DFT results

crystal & symmetry & functional & density of states at the Fermi energy [per eV per atom] \\
\hline
CoRuSi & Pnma, no. 62 & r²SCAN & 0.44 \\
Y$_{2}$Ni$_{7}$Al$_{12}$ & P$\bar{6}$, no. 174 & r²SCAN & 0.26 \\
Hf$_{4}$NbN$_{5}$ & I4/m, no. 87 & r²SCAN & 0.22 \\
SmPtSn & P$\bar{6}$2m, no. 189 & r²SCAN & 0.29 \\
Sr$_{2}$Pd$_{2}$Si & C2/c, no. 15 & r²SCAN & 0.54 \\
La$_{3}$ZnIn$_{2}$ & P4/mmm, no. 123 & r²SCAN & 0.70 \\
SrPd$_{6}$Ga$_{12}$ & R$\bar{3}$m, no. 166 & r²SCAN & 0.21 \\
FeNi$_{3}$Pt$_{4}$ & I4/mmm, no. 139 & r²SCAN & 0.87 \\
LaCuAuSi$_{2}$ & I$\bar{4}$m2, no. 119 & r²SCAN & 0.26 \\
Ba$_{5}$Ag$_{2}$Ga & I4/mcm, no. 140 & r²SCAN & 0.77 \\
Pt3SmB & No. 99 & r²SCAN & 0.13 \\
Cs$_{2}$Mn$_{3}$InF$_{12}$ & R$\bar{3}$m, no. 166 & r2SCAN+U & 0.015 \\
Sc$_{2}$TaNbGe$_{2}$ & P$\bar{4}$m2, no. 115 & r²SCAN & 0.43 \\
PdTi$_{2}$S$_{4}$ & C2/m, no. 12 & r²SCAN & 0.23 \\
CoZnSb$_{6}$ & C2/m, no. 12 & r2SCAN+rVV10 & 0.37 \\
AgBr2 & C2/m & r2SCAN+rVV10 & 0.67 \\